monoclinic Cu2Al2SeS3 (space group C2), (110) face, S termination above Al, from the bulk band edges; DFT-r2SCAN; ionization energy: 5.47 eV
orthorhombic AgNb3O8 (space group Ibam), native Nb interstitial (Nb_i); DFT-HSE06 (remark: further charges may be stable); transition level above valence band (+2/+1): 2.52 eV; transition level below conduction band (+2/+1): 0.51 eV
orthorhombic Cd4OS3 (space group Pmn2_1), (100) face, Cd2OS termination above Cd, from the bulk band edges; DFT-r2SCAN; ionization energy: 5.91 eV
gillespite-type SrCrSi4O10, neutral vacancy on the Sr sublattice (V_Sr), μ_Sr at the Sr-rich limit; r2SCAN+U; defect formation energy: 7.99 eV
columbite-type NiV2O6 (space group Pbcn), (100) surface, ending in O over V; r2SCAN+U; outer atoms move out from slab middle (O): -0.07 Å
Pt2B (space group P63/mmc), (10-10) surface, ending in Pt2B over Pt2B; DFT-r2SCAN; surface energy: 1.21 J/m2
Er5Au2Sb (space group I4/mcm), (101) surface, ending in Er over Er and Er; DFT-r2SCAN; work function: 3.08 eV
rhombohedral Bi2GeS4 (space group R-3m); r2SCAN+rVV10; energy above hull: 68 meV/atom; cohesive energy: 3.41 eV/atom; density: 6.05 g/cm³; formation energy with spin-orbit coupling: -0.254 eV/atom
MnNi5 (space group Cmmm), (010) surface, ending in 2 Ni over MnNi; DFT-r2SCAN; work function: 4.64 eV
hexagonal Zr5Al4 (space group P6_3/mcm), (0001) face, a half-occupied layer of Zr2Al termination above Zr3Al3; DFT-r2SCAN; surface energy: 1.92 J/m2
LuYO2(O2) (space group Cm), (100) surface, ending in O over O and Lu, from the bulk band edges; DFT-r2SCAN; ionization energy: 6.78 eV
InGaAs2 (space group P-4m2), Cl migration by the interstitial mechanism, ordered zinc-blende, charge +1; DFT-HSE06; migration barrier (within the (0 0 1) plane): 1.21 eV
tetragonal SrMgAu2Ga (space group I-4m2), (001) face, Sr termination above Au and, on the other side, Au termination above MgGa; DFT-r2SCAN; mean surface energy: 0.98 J/m²; mean tensile surface stress averaged over directions: 0.2 N/m
4H-SiC, vanadium atom occupying a Si lattice site next to a Mg atom occupying a Si lattice site; DFT-HSE06; binding energy (positive if they attract) (Fermi level at the valence band's top): 0.23 eV; binding energy (positive if they attract) (Fermi level at mid-gap): 0.85 eV; binding energy (positive if they attract) (Fermi level at the conduction band's bottom): -0.79 eV; binding energy (positive if they attract) (between neutral defects): 1.29 eV
monoclinic C6H12N2NiO6 (space group P2_1), (101) face, H (out of CH) termination above OH3 (out of CONH3), H, a half-occupied layer of H, H, CN (out of CONH3), CN, CH, 2 H, C (out of CH) and Ni, from the bulk band edges; DFT-HSE06; electron affinity: 1.10 eV
orthorhombic PbVO3Cl (space group Pnma); r2SCAN+rVV10; exfoliation energy: 38.6 meV/Å²; exfoliation energy: 120 meV/atom; exfoliation energy without relaxing the layer: 47.3 meV/Å²
quartz (SiO2) (space group P3_221), F-C pair (F_i–C_O); PBE0 (remark: C_O–F_i(+3) can rearrange into a lower defect; C_O–F_i(+3) may not be converged; C_O–F_i can rearrange into a lower defect; the host may rearrange around C_O–F_i(+3)); transition level above valence band (+3/+1): 1.53 eV
alpha′-Ag3In (space group Pm-3m), (100) face, a half-occupied layer of AgIn termination above 2 Ag; DFT-r2SCAN; surface energy: 1.00 J/m2
tetragonal SrTiO3 (space group P4mm), Ti-on-Sr antisite (Ti_Sr); r2SCAN with HSE06 band edges (remark: further charges may be stable; By its imaginary polar vibration the perfect crystal would distort at 0 K, and these numbers are for the undistorted form); zero phonon line (hole capture at charge +1): 2.60 eV; relaxation energy (hole capture at charge +1): 0.76 eV; emission peak if radiative (hole capture at charge +1): 1.84 eV; emission width at 300 K (hole capture at charge +1): 0.57 eV
wurtzstannite Cu2MnGeS4, (010) face, 2 S termination above 2 Cu, from the bulk band edges; DFT-HSE06; ionization energy: 5.86 eV
monoclinic HfO2 (space group P2_1/c), Sr-Si pair (Sr_Hf–Si_Hf); DFT-HSE06; binding energy (positive if they attract) (Si_Hf(0) + Sr_Hf(-2) → Si_Hf–Sr_Hf(-2)): 0.98 eV
triclinic Cu4O(PO4)2 (space group P-1), (O_P + P_O) defect complex, charge: 0; DFT-r2SCAN (remark: ends as another defect, in which an exchanged atom lies far from the site that it was given); energy to exchange two nearby atoms: 10.03 eV
monoclinic CsGaTe2 (space group C2/c), (110) face, 2 Te termination above Ga; r2SCAN+rVV10; surface energy: 0.33 J/m2
Sr2GaAlSe5 (space group Cmc21); r2SCAN+rVV10 with HSE06 band edges; n type limit below conduction band: 0.25 eV
orthorhombic CaPdIn4 (space group Cmcm), (112) face, In termination above Pd; DFT-r2SCAN; tensile surface stress averaged over directions: 0.9 N/m
C14 WFe2, isolated Nb solute atom; DFT-r2SCAN (remark: it replaces W); heat of solution at saturation: -0.18 eV; change of volume: 2.8 Å³ per solute atom
rhombohedral BaSb2B2O7 (space group R32), Sb-on-Ba antisite (Sb_Ba); r2SCAN with HSE06 band edges (remark: further charges may be stable); zero phonon line (hole capture at charge 0): 2.34 eV; relaxation energy (hole capture at charge 0): 1.45 eV; mean phonon energy (hole capture at charge 0): 40 meV; lower bound on the Huang Rhys factor (hole capture at charge 0): 36.3; classical barrier to nonradiative capture (hole capture at charge 0): 0.14 eV; emission peak if radiative (hole capture at charge 0): 0.90 eV
monoclinic Ga2S3, vacancy on the Ga sublattice (V_Ga), Wyckoff site 4a, (x, y, z) = (0.16, 0.4, 0.49), atomic chemical potentials minimizing the defect formation energy; r2SCAN with HSE06 band edges (remark: further charges may be stable); formation energy with Fermi level in mid gap: 1.43 eV
β′-CuZn, isolated Ni solute atom; DFT-r2SCAN (remark: it replaces Cu); heat of solution at saturation: 0.07 eV; change of volume: -1.7 Å³ per solute atom
rhombohedral CrBr3, (10-17) face, Br termination above Br, Br, Cr, Br and Cr, from the bulk band edges; DFT-HSE06; electron affinity: 4.86 eV
cubic Lu3Al5O12 (space group Ia-3d), vacancy on the O sublattice (V_O); DD-RSH-CAM (remark: further charges may be stable); transition level above valence band (+2/+1): 4.76 eV; transition level below conduction band (+2/+1): 3.77 eV; transition level above valence band (+1/0): 5.14 eV; transition level below conduction band (+1/0): 3.39 eV
hexagonal Na2Se2 (space group P6_3/mmc), (10-10) face, Na (out of NaSe2) termination above 2 Se (out of NaSe2) and 2 Na; r2SCAN+rVV10; tensile surface stress averaged over directions: 0.2 N/m